DFT results

Formula, Space group, Theory, Computed Eg^dir [eV]
hexagonal potassium phosphide (K3P), No. 194, HSE06, 0.96